Relaxed structures from a DFT study of the step C5H5* + H* → CpH (earlier: CpH dissociates at a bond to H) on bare Ir(111)

They can include metastable forms, forms that only their symmetry keeps from distorting, and reference structures, such as a clean host or a free molecule. Many lattices were held, and may come from another functional. Learned potentials proposed many of the starting structures, and made any amorphous part.

A slab (5 C, 6 H and 64 Ir atoms), relaxed in r2SCAN+rVV10 with the first 32 atoms held:
75
Lattice="10.8437 0 0 -5.4218 9.3909 0 0 0 19" pbc="T T F"
Ir 0 1.565 4.75
Ir 2.711 1.565 4.75
Ir 5.422 1.565 4.75
Ir 8.133 1.565 4.75
Ir -1.356 3.913 4.75
Ir 1.356 3.913 4.75
Ir 4.066 3.913 4.75
Ir 6.777 3.913 4.75
Ir -2.711 6.261 4.75
Ir 0 6.261 4.75
Ir 2.711 6.261 4.75
Ir 5.422 6.261 4.75
Ir -4.066 8.608 4.75
Ir -1.356 8.608 4.75
Ir 1.356 8.608 4.75
Ir 4.066 8.608 4.75
Ir 1.356 0.783 6.964
Ir 4.066 0.783 6.964
Ir 6.777 0.783 6.964
Ir 9.488 0.783 6.964
Ir 0 3.13 6.964
Ir 2.711 3.13 6.964
Ir 5.422 3.13 6.964
Ir 8.133 3.13 6.964
Ir -1.356 5.478 6.964
Ir 1.356 5.478 6.964
Ir 4.066 5.478 6.964
Ir 6.777 5.478 6.964
Ir -2.711 7.826 6.964
Ir 0 7.826 6.964
Ir 2.711 7.826 6.964
Ir 5.422 7.826 6.964
Ir 8.144 0 9.149
Ir 0.022 0.003 9.176
Ir 2.705 0.007 9.175
Ir 5.419 0.007 9.153
Ir -1.326 2.33 9.186
Ir 1.365 2.333 9.184
Ir 4.051 2.339 9.201
Ir 6.777 2.346 9.153
Ir 0.017 4.685 9.155
Ir 2.722 4.678 9.163
Ir 5.424 4.689 9.154
Ir 8.135 4.688 9.153
Ir -4.061 7.048 9.162
Ir -1.351 7.049 9.153
Ir 1.367 7.037 9.153
Ir 4.077 7.044 9.151
Ir 5.453 1.559 11.339
Ir 8.113 1.567 11.334
Ir -1.367 3.936 11.329
Ir 6.792 3.92 11.335
Ir 1.348 3.962 11.32
Ir -2.701 6.253 11.331
Ir 0 6.267 11.335
Ir 2.713 6.275 11.335
Ir 5.427 6.269 11.327
Ir -1.317 8.588 11.328
Ir 1.359 8.608 11.337
Ir 4.033 8.59 11.322
Ir 4.094 3.941 11.406
Ir -4.059 8.578 11.388
Ir -0.04 1.583 11.53
Ir 2.741 1.582 11.53
H 4.203 4.019 12.993
C -4.066 9.135 13.444
C 0.168 0.636 13.529
C 2.527 0.657 13.536
C 0.591 1.999 13.58
C 2.076 2.011 13.58
H 3.487 0.326 13.918
H 10.054 0.284 13.899
H 0.011 2.803 14.018
H 2.643 2.83 14.004
H -4.06 8.227 14.046

A slab (5 C, 6 H and 64 Ir atoms), relaxed in rev-vdW-DF2 with the first 32 atoms held:
75
Lattice="10.8437 0 0 -5.4218 9.3909 0 0 0 19" pbc="T T F"
Ir 0 1.565 4.75
Ir 2.711 1.565 4.75
Ir 5.422 1.565 4.75
Ir 8.133 1.565 4.75
Ir -1.356 3.913 4.75
Ir 1.356 3.913 4.75
Ir 4.066 3.913 4.75
Ir 6.777 3.913 4.75
Ir -2.711 6.261 4.75
Ir 0 6.261 4.75
Ir 2.711 6.261 4.75
Ir 5.422 6.261 4.75
Ir -4.066 8.608 4.75
Ir -1.356 8.608 4.75
Ir 1.356 8.608 4.75
Ir 4.066 8.608 4.75
Ir 1.356 0.783 6.964
Ir 4.066 0.783 6.964
Ir 6.777 0.783 6.964
Ir 9.488 0.783 6.964
Ir 0 3.13 6.964
Ir 2.711 3.13 6.964
Ir 5.422 3.13 6.964
Ir 8.133 3.13 6.964
Ir -1.356 5.478 6.964
Ir 1.356 5.478 6.964
Ir 4.066 5.478 6.964
Ir 6.777 5.478 6.964
Ir -2.711 7.826 6.964
Ir 0 7.826 6.964
Ir 2.711 7.826 6.964
Ir 5.422 7.826 6.964
Ir 0.019 0.004 9.191
Ir 2.705 0.007 9.19
Ir 5.418 0.007 9.167
Ir 8.142 0.001 9.163
Ir -1.328 2.331 9.202
Ir 1.363 2.333 9.201
Ir 4.05 2.34 9.217
Ir 6.777 2.347 9.169
Ir 0.015 4.687 9.169
Ir 2.722 4.681 9.177
Ir 5.423 4.689 9.169
Ir 8.134 4.69 9.167
Ir -4.062 7.049 9.177
Ir -1.352 7.049 9.167
Ir 1.365 7.038 9.169
Ir 4.075 7.044 9.166
Ir 1.347 3.962 11.348
Ir 4.033 8.592 11.349
Ir 5.451 1.559 11.369
Ir 8.113 1.568 11.364
Ir -1.367 3.937 11.359
Ir 4.09 3.941 11.428
Ir 6.791 3.92 11.364
Ir -2.703 6.254 11.36
Ir -0.001 6.268 11.364
Ir 2.712 6.276 11.364
Ir 5.426 6.269 11.356
Ir -4.061 8.581 11.412
Ir -1.32 8.59 11.357
Ir 1.358 8.608 11.367
Ir -0.04 1.585 11.556
Ir 2.739 1.583 11.556
H 4.2 4.022 13.031
C -4.07 9.133 13.478
C 0.16 0.636 13.561
C 2.528 0.655 13.568
C 0.588 2.006 13.614
C 2.076 2.017 13.613
H 10.041 0.284 13.94
H 3.492 0.321 13.959
H 2.648 2.838 14.046
H 0.005 2.816 14.058
H -4.066 8.217 14.082

A slab (5 C, 6 H and 64 Ir atoms), relaxed in PBEsol with the first 32 atoms held:
75
Lattice="10.8437 0 0 -5.4218 9.3909 0 0 0 19" pbc="T T F"
Ir 0 1.565 4.75
Ir 2.711 1.565 4.75
Ir 5.422 1.565 4.75
Ir 8.133 1.565 4.75
Ir -1.356 3.913 4.75
Ir 1.356 3.913 4.75
Ir 4.066 3.913 4.75
Ir 6.777 3.913 4.75
Ir -2.711 6.261 4.75
Ir 0 6.261 4.75
Ir 2.711 6.261 4.75
Ir 5.422 6.261 4.75
Ir -4.066 8.608 4.75
Ir -1.356 8.608 4.75
Ir 1.356 8.608 4.75
Ir 4.066 8.608 4.75
Ir 1.356 0.783 6.964
Ir 4.066 0.783 6.964
Ir 6.777 0.783 6.964
Ir 9.488 0.783 6.964
Ir 0 3.13 6.964
Ir 2.711 3.13 6.964
Ir 5.422 3.13 6.964
Ir 8.133 3.13 6.964
Ir -1.356 5.478 6.964
Ir 1.356 5.478 6.964
Ir 4.066 5.478 6.964
Ir 6.777 5.478 6.964
Ir -2.711 7.826 6.964
Ir 0 7.826 6.964
Ir 2.711 7.826 6.964
Ir 5.422 7.826 6.964
Ir 5.419 0.007 9.14
Ir 8.143 0 9.136
Ir 6.777 2.347 9.139
Ir 0.016 4.687 9.141
Ir 2.72 4.681 9.149
Ir 5.424 4.69 9.141
Ir 8.134 4.689 9.138
Ir -4.062 7.048 9.147
Ir -1.351 7.049 9.139
Ir 1.366 7.038 9.14
Ir 4.075 7.045 9.139
Ir 0.021 0.003 9.163
Ir 2.704 0.007 9.162
Ir -1.328 2.331 9.17
Ir 1.363 2.332 9.173
Ir 4.05 2.339 9.185
Ir 5.454 1.559 11.313
Ir 8.111 1.569 11.308
Ir -1.369 3.938 11.303
Ir 6.792 3.919 11.31
Ir 1.346 3.965 11.299
Ir -2.702 6.253 11.305
Ir 0 6.268 11.309
Ir 2.712 6.276 11.309
Ir 5.426 6.269 11.302
Ir -1.317 8.588 11.306
Ir 1.359 8.608 11.311
Ir 4.032 8.591 11.301
Ir 4.093 3.942 11.365
Ir -4.059 8.577 11.357
Ir -0.041 1.586 11.488
Ir 2.741 1.583 11.487
H 4.205 4.02 12.96
C -4.067 9.142 13.398
C 0.166 0.643 13.47
C 2.529 0.661 13.476
C 0.592 2.013 13.519
C 2.078 2.024 13.517
H 3.493 0.328 13.874
H 10.047 0.292 13.857
H 0.01 2.821 13.972
H 2.652 2.845 13.953
H -4.062 8.231 14.013
